Simulation summary

| Compound | Case | Theory | Remark | Result |
|---|---|---|---|---|
| Ru(C2H5)F4* + H* → RuF4* + C2H6* on Ru(0001) | - | r2SCAN+rVV10//rev-vdW-DF2 | this method puts whole depositions too far uphill | ΔEr (each adsorbed species calculated separately) 0.28 eV |
| bare Mo(110) surface | reaction [C6H17N2Si]* + Mo(cht)(CO)3 → [C6H17N2Si]Mo(cht)(CO)2* + CO (Mo(cht)(CO)3 = tricarbonyl(cycloheptatriene)molybdenum) at a full inhibitor layer of bis(dimethylamino)dimethylsilane (bound by SiMe2(NMe2)2 → SiC6H17N2* + ½ H2; 2.0 per nm²), cell footprint 1.54 nm² | rev-vdW-DF2//r2SCAN+rVV10 | not checked against measurements | E(adsorbed products) − E(separated reactants) 0.89 eV; E(separated products) − E(separated reactants) 1.02 eV |